First-principles data

formula; space group; method; result
Ga4RhFeY2; Amm2; r2SCAN; energy of formation -0.64 eV per atom
VTaB4; Immm; r2SCAN; net moment 0.00 μB per atom
IrSbS; Pca21; r2SCAN; "quadrupole coupling size (S) 3.92 MHz; highest NQR line (S) 2.02 MHz"
NaAg2CrCl6; P21/c; r2SCAN+U; "mean Bader basin volume (Na) 9.1 Å³; mean Bader basin volume (Ag) 20.2 Å³; mean Bader basin volume (Cr) 9.2 Å³; mean Bader basin volume (Cl) 26.6 Å³"